Simulation summary

Crystal, Case, Functional, Remark, Result
pristine (1̄11) facet of m-ZrO₂, "surface Zr atom (bonded to 6 O, and to Br of the adsorbate; 1.1 Å below the adsorbate-free surface's top heavy atom) beside intact adsorbed HBr, adsorbed at a surface density of 0.75 × 10¹⁴ per cm²", r2SCAN ΔSCF on r2SCAN+rVV10 geometries, "its lab check passed, but had no case like this; at best metastable, as a reacted form is lower; less sure for a transition metal in a compound", "Zr 3d5/2 binding energy shift relative to the substrate peak 0.19 eV; Zr 3d5/2 core-level shift excluding final-state screening, relative to the same line of the substrate 0.17 eV; core-hole screening contribution to the Zr 3d5/2 BE shift relative to the substrate signal 0.02 eV"
"Si(100)(2×1) with 0.5 ML NH₂ and 0.5 ML H paired on each dimer, with NH₂ confined to one side of the row", "I atom (bonded to Si; accepting an H bond from N) of intact adsorbed SiH2I2, adsorbed at a surface density of 0.85 × 10¹⁴ per cm²", r2SCAN on r2SCAN+rVV10 geometries, "at best metastable, as a reacted form is lower", "Bader charge on I in the ground state -0.60 e; Bader charge on I in the core-hole state, including the charge of the hole 0.09 e; increase in the adsorbate's Bader electron population with the core hole (an overestimate of the charge transfer) 0.14"
am-SiO₂ with 4.1 F per nm² of surface, "ligand transfer F* + GaCl3 → Cl* + GaFCl2, which hands Cl to a top Si atom (originally bonded to 3 O and 1 F), 1.45 nm² supercell", ωB97M-V//r2SCAN+rVV10 with a CCSD(T) cluster correction, "r2SCAN+rVV10 missed its lab check on barriers; one patch of a glass that a learned potential made; the surface is metastable, as it has a lower form", "activation barrier relative to the adsorbed state 1.36 eV; ΔE_TS (relative to the separated reactants) 0.72 eV; barrier for the reverse step, starting from the adsorbed products 0.76 eV; overall energy barrier, desorption included (largest energy rise from any state to any later state) 1.61 eV"
bixbyite indium oxide, "substitutional barium impurity at the indium site, 1 × 10²⁰ cm⁻³ defects in the -1 charge state on S₆ indium sites, excluding phonon scattering by free carriers", PBEsol (partly with r2SCAN force constants) + T-matrix and Boltzmann transport, "the same calculation in r2SCAN missed its lab check on dopants that give free carriers; the defect's scattering is probably a little low; rough, as an atom is too loosely held to be harmonic", lattice thermal conductivity at 300 K with defect scattering from force-constant changes only 9.76 W m-1 K-1
amorphous In-Ga-Zn oxide (In:Ga:Zn = 2:1:2), "O atom (bonded to 1 In, 1 Ga and 2 Zn; to 1 Ga and 2 Zn without the defect; 3.77 Å from the defect) at an O vacancy holding two H (charge +2; as one H on metal and a hydroxyl; the missing O was bonded to 1 In, 1 Ga and 1 Zn; nearest metals Ga at 1.7 Å, In at 2.3 Å, Zn at 2.4 Å, In at 3.3 Å and Zn at 3.4 Å)", r2SCAN, "not checked against measurements; a learned potential made the glass; without the cell's charged background, about 0.2 eV higher per unit of positive charge; with the core hole its sign may differ", O 1s BE shift (initial state only) vs. mean O BE of the defect-free film 0.19 eV; initial-state chemical shift of the O 1s XPS binding energy from the same atom's defect-free value 0.03 eV
amorphous In-Ga-Zn oxide (In:Ga:Zn = 3:1:2), "O atom (bonded to 1 In and 2 Ga; 3.64 Å from the defect) at interstitial H (charge -1; as H on metal; nearest metals Zn at 1.6 Å, Zn at 1.8 Å, Zn at 3.0 Å, Zn at 3.6 Å and Ga at 3.7 Å)", LAK on r2SCAN geometries, such values missed their lab check; a learned potential made the glass; usually not the lowest form at this charge; includes a lasting rearrangement of the glass, nuclear quadrupole coupling constant C_Q of ¹⁷O 5.24 MHz
elementary step CHCCHC* + * → CCHCC* + H* on Ir(100), -, r2SCAN+rVV10//rev-vdW-DF2, not checked against measurements, reaction energy for separately adsorbed reactants and products 0.25 eV
near-interface V_Ge in a SiO₂/Si₀.₇₅Ge₀.₂₅(001) stack (Si₀.₇₅Ge₀.₂₅ strained to the Si lattice), "d_int = 6.1 Å in Si₀.₇₅Ge₀.₂₅ (interface #2), 1NN shell: 1 Ge, 3 Si", HSE06, one site in one model; a nearby site is lower; a lower state of another sort isn't counted; not converged with the cell's size; this method missed its lab check, position of the vertical 0 → -1 level above the top of the valence band of Si₀.₇₅Ge₀.₂₅ 0.63 eV; energy gained by relaxing the defect in charge state -1 from the geometry of charge state 0 0.18 eV; position of the vertical -1 → 0 level above the top of the valence band of Si₀.₇₅Ge₀.₂₅ 0.26 eV; energy gained by relaxing the defect in charge state 0 from the geometry of charge state -1 0.20 eV; mass-weighted structural difference between the equilibrium geometries in charge states 0 and -1 2.8 amu^½ Å